DFT results

- the gas-phase ion-pair formation e⁻ + GaMe2(SH) → GaMe(SH)⁺ + CH3⁻ + e⁻: PBE0-D3(BJ)//ωB97X-D3(BJ) (remark: not checked against measurements) thermochemical threshold at 0 K 9.78 eV
- gas-phase ion-pair formation e⁻ + BCl2(NEtMe) → BCl2⁻ + NEtMe⁺ (rearranged) + e⁻: CCSD(T)//ωB97X-D3(BJ) (remark: not checked against measurements) thermochemical threshold at 0 K 9.17 eV
- gas-phase dissociative ionization e⁻ + BH2(OtBu) → BH(OtBu)⁺ + H + 2 e⁻: B2GP-PLYP-D3(BJ)//ωB97X-D3(BJ) (remark: not checked against measurements) thermochemical threshold at 0 K 9.99 eV
- gas-phase dissociative electron attachment e⁻ + Ru(allyl)2(cod) → Ru(allyl)(cod) + allyl⁻, cod: 1,5-cyclooctadiene: ωB97M-V//ωB97X-D3(BJ) (remark: not checked against measurements) thermochemical threshold at 0 K 1.97 eV
- gas-phase electron-impact dissociative ionization e + Rh(SiH3)(CO)3 → Rh(SiH3)(CO)2⁺ + CO + 2e: ωB97M-V//ωB97X-D3(BJ) (remark: not checked against measurements; far from the other functionals) thermochemical threshold at 0 K 8.98 eV
- the gas-phase dissociative electron attachment e⁻ + PMe2(NCO) → PMe(NCO) + CH3⁻: CCSD(T)//ωB97X-D3(BJ) (remark: not checked against measurements) thermochemical threshold at 0 K 2.99 eV
- the gas-phase dissociative electron attachment e⁻ + RuMe3 → RuMe2⁻ + CH3: r²SCAN-D4//ωB97X-D3(BJ) (remark: not checked against measurements; a ground state's spin is unsure) thermochemical threshold at 0 K 1.69 eV
- gas-phase dissociative ionization e⁻ + InMe2 → InMe⁺ + CH3 + 2 e⁻: ωB97M-V//ωB97X-D3(BJ) (remark: not checked against measurements) thermochemical threshold at 0 K 8.52 eV
- dissociative electron ionisation of an isolated VO2F molecule giving neutral VOF, O⁺ and 2 outgoing electrons: PBE0-D3(BJ)//ωB97X-D3(BJ) (remark: not checked against measurements) thermochemical threshold at 0 K 19.01 eV
- gas-phase dissociative electron attachment e⁻ + Si(CH2tBu)F3 → Si(CH2tBu)F2 + F⁻: B2GP-PLYP-D3(BJ)//ωB97X-D3(BJ) (remark: not checked against measurements) thermochemical threshold at 0 K 3.60 eV
- the gas-phase dissociative ionization e⁻ + Zn(dmae) → Zn⁺ + dmae + 2 e⁻, dmae: 2-dimethylaminoethoxo: PBE0-D3(BJ)//ωB97X-D3(BJ) (remark: not checked against measurements) thermochemical threshold at 0 K 10.83 eV
- gas-phase ion-pair formation e⁻ + Mo(NtBu)(OH) → Mo(OH)⁻ + NtBu⁺ (rearranged) + e⁻: ωB97M-V//ωB97X-D3(BJ) (remark: not checked against measurements) thermochemical threshold at 0 K 10.00 eV
- gas-phase dissociative ionization e⁻ + SiCpCl → SiCl + Cp⁺ + 2 e⁻: r²SCAN-D4//ωB97X-D3(BJ) (remark: not checked against measurements) thermochemical threshold at 0 K 11.27 eV
- gas-phase dissociative ionization e⁻ + BMe(OMe) → BMe⁺ + OCH3 + 2 e⁻: ωB97M-V//ωB97X-D3(BJ) (remark: not checked against measurements) thermochemical threshold at 0 K 13.33 eV
- Nb–Cl bond scission on electron attachment to gas-phase NbCl giving Nb⁻ and neutral Cl: r²SCAN-D4//ωB97X-D3(BJ) (remark: not checked against measurements; an atom's spin-orbit lowering may be too small) thermochemical threshold at 0 K 4.04 eV
- gas-phase dissociative electron attachment e⁻ + TiCl(OEt) → TiCl⁻ + OEt: CCSD(T)//ωB97X-D3(BJ) (remark: not checked against measurements; a structure keeps a stray imaginary mode) thermochemical threshold at 0 K 3.84 eV
- gas-phase dissociative ionization e⁻ + GaMe2(SiCl3) → GaMe(SiCl3) + CH3⁺ + 2 e⁻: r²SCAN-D4//ωB97X-D3(BJ) (remark: not checked against measurements) thermochemical threshold at 0 K 13.07 eV
- dipolar dissociation (DD) channel e⁻ + BI2 → I⁻ + [BI]⁺ + e⁻ (gas phase): ωB97M-V//ωB97X-D3(BJ) (remark: not checked against measurements) thermochemical threshold at 0 K 8.34 eV
- gas-phase dissociative ionization e⁻ + AlH2(NMe2) → AlH(NMe2)⁺ + H + 2 e⁻: B2GP-PLYP-D3(BJ)//ωB97X-D3(BJ) (remark: not checked against measurements) thermochemical threshold at 0 K 10.18 eV
- gas-phase dissociative electron attachment e⁻ + SeMe(SH) → Se(SH)⁻ + CH3: r²SCAN-D4//ωB97X-D3(BJ) (remark: not checked against measurements) thermochemical threshold at 0 K 0.31 eV
- gas-phase dissociative electron attachment e⁻ + InH(NMe3) → In(NMe3) + H⁻: B2GP-PLYP-D3(BJ)//ωB97X-D3(BJ) (remark: not checked against measurements) thermochemical threshold at 0 K 2.00 eV
- gas-phase dissociative electron attachment e⁻ + GaMe2(acac) → GaMe2 + acac⁻, acac: acetylacetonato: PBE0-D3(BJ)//ωB97X-D3(BJ) (remark: not checked against measurements) thermochemical threshold at 0 K 1.89 eV
- gas-phase dissociative ionization e⁻ + AsH2(NHMe) → AsH(NHMe)⁺ + H + 2 e⁻: r²SCAN-D4//ωB97X-D3(BJ) (remark: not checked against measurements) thermochemical threshold at 0 K 9.88 eV
- gas-phase dissociative ionization e⁻ + WCl5(NHMe2) → WCl4(NHMe2) + Cl⁺ + 2 e⁻: B2GP-PLYP-D3(BJ)//ωB97X-D3(BJ) (remark: not checked against measurements) thermochemical threshold at 0 K 15.73 eV